Computed values

According to HSE06 hybrid DFT, Mg substituting for Au in AuIn2 (space group Fm-3m) (1 in 8) has a N(E) within ~0.4 eV of EF of 0.310 states/eV per atom.
At the HSE06 hybrid DFT level, a Zn atom occupying a Ge lattice site (site 2 of 3) in trigonal IrGe4 (space group P3121) (1 in 24) shows a N(E) within ~0.4 eV of EF of 0.220 states/eV per atom.
According to PET-MAD-S 1.6 (machine-learned potential), monoclinic In4AlP2Sb3 (space group C2) has a G_VRH of 25.90 GPa, a Hill Young's modulus EH of 66.75 GPa, a polycrystalline Poisson's ratio ν (Hill average) of 0.288, a hardness (Vickers, empirical estimate) of 3.912 GPa, a speed of sound (longitudinal, polycrystalline) of 4.124 km s⁻¹ and a S-wave velocity of the polycrystalline material of 2.249 km s⁻¹.
According to r2SCAN meta-GGA, tetragonal Fr2VOF5 (space group I4mm) has a V/N of 21 A^3/atom.
At the r2SCAN meta-GGA level, the (110) face of cubic tantalum(II) oxide (TaO) (space group Pm-3m) (9.9 Å film) shows a specific surface energy of 2.9 J/m².
At the PET-OMAD-S (machine-learned potential) level, hexagonal strontium monotelluride (SrTe) (space group P63/mmc) shows a V/N of 37 A^3/atom.
According to PET-OMat-S (machine-learned potential), trigonal Ni2AgAl3 (space group P3m1) has a G_VRH of 38.26 GPa, a Hill Young's modulus EH of 103.3 GPa, a second-order elastic constant C11 of 157.4 GPa, a second-order elastic constant C12 of 102.1 GPa, a second-order elastic constant C13 of 70.76 GPa and a second-order elastic constant C33 of 237.8 GPa.
At the r²SCAN+D3(BJ) level, the (100) surface of In2GaAsSb2 (space group I-4m2) (8.8 Å film) shows an electron affinity χ of 3.9 eV.
According to OFR2, Ca2Ga3Al (space group Cm) has a N(E) within ~0.2 eV of EF of 0.320 states/eV per atom.
At the PET-OMAD-S (machine-learned potential) level, PdAuSn4 (space group P4/mmm) shows a ΔEf of -0.3 eV/atom.
At the HSE06 hybrid DFT level, the (11-20) face of rhombohedral HgAsP (space group R3m) (5.2 Å film) shows an ionization potential (IP) of 4.8 eV.
At the HSE06 hybrid DFT level, a Bi atom occupying an In lattice site in D019 Ti3In (space group P63/mmc) (1 in 6) shows a N(E) within ~0.4 eV of EF of 0.640 states/eV per atom.
At the rev-vdW-DF2 level, a sheet of BiSF (space group P3m1) (2 layers) shows a cleaving energy of 0.4 J/m².
According to DFT (PBEsol), the (10-10) surface of Zr3Ru2NiGa3 (space group P-62m) (12.3 Å film) has a N(E) within ~0.2 eV of EF of 0.697 states/eV per atom.
At the r2SCAN meta-GGA level, a Pt atom occupying an Ir lattice site in trigonal IrSn (space group P-3m1) (1 in 18) shows a substitutional energy of -0.9 eV.
According to DFT (PBEsol), tetragonal LaPt4Au8 (space group I4/mmm) has a N(E) within ~0.4 eV of EF of 0.447 states/eV per atom, a G_VRH of 43.77 GPa, a Hill Young's modulus EH of 120.7 GPa, a second-order elastic constant C11 of 272.0 GPa, a second-order elastic constant C12 of 114.8 GPa and a second-order elastic constant C13 of 132.5 GPa.
At the r2SCAN meta-GGA level, a Zn atom occupying a Ga lattice site in cubic Ir7Ga (space group Fm-3m) (1 in 4) shows a cell length a of 7.680 Å, an average nearest-neighbor distance at the 12-coordinate dopant site of 2.719 Å and a volumetric strain based on volume per atom of -0.116 %.
At the r²SCAN+SOC level, orthorhombic Ir2NiCu2Al5 (space group Amm2) shows a N(E) within ~0.4 eV of EF of 0.272 states/eV per atom.
At the DFT-LDA level, a neutral Mg-on-In antisite defect in hexagonal Mg3Rh2PdIn3 (space group P-62m) (27-atom cell) shows a N(E) within ~0.4 eV of EF of 0.445 states/eV per atom.
At the PBEsol+DMFT level, cubic ZrCrNi4 (space group F-43m) (remark: not the ground state) shows a largest screened d-shell local moment in the paramagnetic phase of 4.083 Bohr magnetons and a largest instantaneous d-shell magnetic moment of 4.208 Bohr magnetons.
At the HSE06 hybrid DFT level, the (001) face of orthorhombic PtPd2Cu (space group Cmcm) (7.6 Å film) shows an E_vac − EF of 5.3 eV.
At the rVV10 level, rhombohedral HfZr2S3Se3 (space group R3) (remark: without LO-TO splitting) shows a top zone-centre optical mode of 293 cm^-1.
At the r2SCAN meta-GGA level, monoclinic Ni2GaS3 (space group Cc) shows a ΔEf of -0.6 eV/atom.
At the SCAN+rVV10 level, Ag8PdZnAl2 (space group P4mm) (middle pair) (remark: doubtful: it includes the strain energy of another functional's geometry) shows a pair interaction energy (negative = attractive) of -0.151 eV.
According to B3PW91, monoclinic La2TaNbO8 (space group C2) has a calculated max. energy gap near EF of 5.714 eV and a calculated E_LUMO − E_HOMO of 5.714 eV.
At the AM05 level, Hg3CdS2Te2 (space group Cm) shows a N(E) within ~0.4 eV of EF of 0.095 states/eV per atom.
According to DFT (PBEsol), an Ir atom occupying a W lattice site in tetragonal tungstia (WO3) (space group P-421m) (1 in 8) has a substitutional energy of 7.2 eV.
At the DFT (PBEsol) level, the (11-20) face of hexagonal BaZnGe (space group P63/mmc) (6.6 Å film) shows a specific surface energy of 0.9 J/m².
At the DFT (PBEsol) level, 4H-niobium(IV) selenide shows a N(E) within ~0.4 eV of EF of 0.745 states/eV per atom.
At the PET-OMAD-S (machine-learned potential) level, a Sn atom occupying a Ta lattice site (7-fold site) in orthorhombic Ta3B4 (space group Immm) (1 in 15) shows a substitutional energy of 5.1 eV.
At the HSE06 hybrid DFT level, fergusonite samarium orthoniobate shows a max. atomic spin moment ms of 4.901 Bohr magnetons.
According to rev-vdW-DF2, an As atom occupying a Bi lattice site in hexagonal Li2Ba2SbBi (space group P-6m2) (1 in 4) has a substitutional energy of -0.4 eV.